Computed values

## Cr2Pd9Sb (space group #123), 121Sb Mössbauer spectroscopy
DFT-r2SCAN results
isomer shift against InSb (Sb): 0.68 mm/s
quadrupole coupling (Sb): 0.04 mm/s

## Sr4SbAsBr2 (space group #10), 121Sb Mössbauer spectroscopy
r2SCAN+rVV10 results
isomer shift against InSb (Sb): 1.56 mm/s
quadrupole coupling (Sb): -2.83 mm/s
field gradient Vzz (Sb): 6.45 ×10²¹ V/m²
field gradient's asymmetry (Sb): 0.45

## BiSbF8 (space group #11), 121Sb Mössbauer spectroscopy
r2SCAN+rVV10 results
isomer shift against InSb (Sb): 9.94 mm/s
quadrupole coupling (Sb): -1.55 mm/s
field gradient Vzz (Sb): 3.53 ×10²¹ V/m²
field gradient's asymmetry (Sb): 0.32

## LuSb2O4I (space group #123), 121Sb Mössbauer spectroscopy
DFT-r2SCAN results
isomer shift against InSb (Sb): -6.54 mm/s
quadrupole coupling (Sb): 7.36 mm/s
field gradient Vzz (Sb): -16.8 ×10²¹ V/m²
field gradient's asymmetry (Sb): 0.00

## ZrSbSe4 (space group #12), 121Sb Mössbauer spectroscopy
r2SCAN+rVV10 results
isomer shift against InSb (Sb): -3.24 mm/s
quadrupole coupling (Sb): -1.91 mm/s
field gradient Vzz (Sb): 4.36 ×10²¹ V/m²
field gradient's asymmetry (Sb): 0.21

## Ag7SbSe6 (space group R3), 121Sb Mössbauer spectrum
DFT-r2SCAN results
isomer shift against InSb (Sb): -1.85 mm/s
quadrupole coupling (Sb): 0.39 mm/s
field gradient Vzz (Sb): -0.90 ×10²¹ V/m²
field gradient's asymmetry (Sb): 0.00

## Y5Cu2Sb (space group #140), 121Sb Mössbauer spectroscopy
DFT-r2SCAN results
isomer shift against InSb (Sb): 1.79 mm/s
quadrupole coupling (Sb): 1.38 mm/s
field gradient Vzz (Sb): -3.15 ×10²¹ V/m²
field gradient's asymmetry (Sb): 0.00

## half-Heusler DyNiSb, 121Sb Mössbauer spectroscopy
DFT-r2SCAN results
isomer shift against InSb (Sb): 2.16 mm/s
quadrupole coupling (Sb): 0.00 mm/s

## AuSbS2 (space group #166), 121Sb Mössbauer spectroscopy
r2SCAN+rVV10 results
isomer shift against InSb (Sb): -9.18 mm/s
quadrupole coupling (Sb): -0.54 mm/s
field gradient Vzz (Sb): 1.24 ×10²¹ V/m²
field gradient's asymmetry (Sb): 0.00

## Hg2SbBr (space group #51), 121Sb Mössbauer spectroscopy
r2SCAN+rVV10 results
isomer shift against InSb (Sb): 0.34 mm/s
quadrupole coupling (Sb): -3.52 mm/s
field gradient Vzz (Sb): 8.02 ×10²¹ V/m²
field gradient's asymmetry (Sb): 0.66

## Cs2RbInSb2 (space group Ibam), 121Sb Mössbauer spectrum
r2SCAN+rVV10 results
isomer shift against InSb (Sb): 0.39 mm/s
quadrupole coupling (Sb): 11.54 mm/s
field gradient Vzz (Sb): -26.3 ×10²¹ V/m²
field gradient's asymmetry (Sb): 0.17

## Sc4SiSb (space group #11), 121Sb Mössbauer spectroscopy
DFT-r2SCAN results
isomer shift against InSb (Sb): 1.74 mm/s
quadrupole coupling (Sb): -6.59 mm/s
field gradient Vzz (Sb): 15.0 ×10²¹ V/m²
field gradient's asymmetry (Sb): 0.33

## GdCdTiSbO7 (space group #74), 121Sb Mössbauer spectroscopy
DFT-r2SCAN results
isomer shift against InSb (Sb): 8.39 mm/s
quadrupole coupling (Sb): -3.29 mm/s
field gradient Vzz (Sb): 7.50 ×10²¹ V/m²
field gradient's asymmetry (Sb): 0.56

## GaSbS3 (space group #14), 121Sb Mössbauer spectroscopy
r2SCAN+rVV10 results
isomer shift against InSb (Sb): -5.18 mm/s
quadrupole coupling (Sb): 10.73 mm/s
field gradient Vzz (Sb): -24.5 ×10²¹ V/m²
field gradient's asymmetry (Sb): 0.47

## Sc3Zr3FeSb2 (space group #189), 121Sb Mössbauer spectroscopy
DFT-r2SCAN results
isomer shift against InSb (Sb): 1.84 mm/s
quadrupole coupling (Sb): -0.54 mm/s
field gradient Vzz (Sb): 1.23 ×10²¹ V/m²
field gradient's asymmetry (Sb): 0.00

## NaSbO2F2 (space group #14), 121Sb Mössbauer spectroscopy
DFT-r2SCAN results
isomer shift against InSb (Sb): 8.89 mm/s
quadrupole coupling (Sb): 3.83 mm/s
field gradient Vzz (Sb): -8.73 ×10²¹ V/m²
field gradient's asymmetry (Sb): 0.68

## Ba3FeSbO7 (space group #107), 121Sb Mössbauer spectroscopy
DFT-r2SCAN results
isomer shift against InSb (Sb): 7.58 mm/s
quadrupole coupling (Sb): 9.72 mm/s
field gradient Vzz (Sb): -22.2 ×10²¹ V/m²
field gradient's asymmetry (Sb): 0.00

## LiPbSb (space group #129), 121Sb Mössbauer spectroscopy
r2SCAN+rVV10 results
isomer shift against InSb (Sb): 0.06 mm/s
quadrupole coupling (Sb): -2.12 mm/s
field gradient Vzz (Sb): 4.84 ×10²¹ V/m²
field gradient's asymmetry (Sb): 0.00

## LaAu4Sb (space group #216), 121Sb Mössbauer spectroscopy
DFT-r2SCAN results
isomer shift against InSb (Sb): -3.21 mm/s
quadrupole coupling (Sb): 0.00 mm/s

## MgSb (space group #62), 121Sb Mössbauer spectroscopy
r2SCAN+rVV10 results
isomer shift against InSb (Sb): -0.24 mm/s
quadrupole coupling (Sb): -17.17 mm/s
field gradient Vzz (Sb): 39.2 ×10²¹ V/m²
field gradient's asymmetry (Sb): 0.26

## Mg4Pd15Sb (space group #123), 121Sb Mössbauer spectroscopy
DFT-r2SCAN results
isomer shift against InSb (Sb): 0.20 mm/s
quadrupole coupling (Sb): -0.61 mm/s
field gradient Vzz (Sb): 1.38 ×10²¹ V/m²
field gradient's asymmetry (Sb): 0.00

## CdSb2F12 (space group #2), 121Sb Mössbauer spectroscopy
r2SCAN+rVV10 results
isomer shift against InSb (Sb): 9.81 mm/s
quadrupole coupling (Sb): -1.91 mm/s
field gradient Vzz (Sb): 4.36 ×10²¹ V/m²
field gradient's asymmetry (Sb): 0.22

## La6Sb2Te3S (space group #12), 121Sb Mössbauer spectroscopy
r2SCAN+rVV10 results
isomer shift against InSb (Sb): 1.17 mm/s
quadrupole coupling (Sb): -0.69 mm/s
field gradient Vzz (Sb): 1.57 ×10²¹ V/m²
field gradient's asymmetry (Sb): 0.46

## SnRuSbO6 (space group #102), 121Sb Mössbauer spectroscopy
DFT-r2SCAN results
isomer shift against InSb (Sb): 6.82 mm/s
quadrupole coupling (Sb): -2.23 mm/s
field gradient Vzz (Sb): 5.08 ×10²¹ V/m²
field gradient's asymmetry (Sb): 0.53

## CaZnSbH (space group #156), 121Sb Mössbauer spectroscopy
DFT-r2SCAN results
isomer shift against InSb (Sb): 1.66 mm/s
quadrupole coupling (Sb): 3.76 mm/s
field gradient Vzz (Sb): -8.59 ×10²¹ V/m²
field gradient's asymmetry (Sb): 0.00

## Ba2BiSb2 (space group #127), 121Sb Mössbauer spectroscopy
r2SCAN+rVV10 results
isomer shift against InSb (Sb): -0.81 mm/s
quadrupole coupling (Sb): 16.44 mm/s
field gradient Vzz (Sb): -37.5 ×10²¹ V/m²
field gradient's asymmetry (Sb): 0.45

## Na3Mg2SbSe6 (space group #12), 121Sb Mössbauer spectroscopy
DFT-r2SCAN results
isomer shift against InSb (Sb): 1.55 mm/s
quadrupole coupling (Sb): 0.34 mm/s
field gradient Vzz (Sb): -0.77 ×10²¹ V/m²
field gradient's asymmetry (Sb): 0.37

## IrSbAs (space group #14), 121Sb Mössbauer spectroscopy
DFT-r2SCAN results
isomer shift against InSb (Sb): 0.33 mm/s
quadrupole coupling (Sb): -5.53 mm/s
field gradient Vzz (Sb): 12.6 ×10²¹ V/m²
field gradient's asymmetry (Sb): 0.85

## Pu3CSb (space group #221), 121Sb Mössbauer spectroscopy
DFT-r2SCAN results
isomer shift against InSb (Sb): 1.63 mm/s
quadrupole coupling (Sb): 0.00 mm/s

## Mg6RhSb2 (space group #189), 121Sb Mössbauer spectroscopy
DFT-r2SCAN results
isomer shift against InSb (Sb): 0.54 mm/s
quadrupole coupling (Sb): 1.76 mm/s
field gradient Vzz (Sb): -4.01 ×10²¹ V/m²
field gradient's asymmetry (Sb): 0.00

## Rb3SbCl6 (space group #14), 121Sb Mössbauer spectroscopy
r2SCAN+rVV10 results
isomer shift against InSb (Sb): -10.87 mm/s
quadrupole coupling (Sb): -0.55 mm/s
field gradient Vzz (Sb): 1.25 ×10²¹ V/m²
field gradient's asymmetry (Sb): 0.87

## Ni2IrSb6 (space group #162), 121Sb Mössbauer spectroscopy
DFT-r2SCAN results
isomer shift against InSb (Sb): -0.48 mm/s
quadrupole coupling (Sb): -8.23 mm/s
field gradient Vzz (Sb): 18.8 ×10²¹ V/m²
field gradient's asymmetry (Sb): 0.27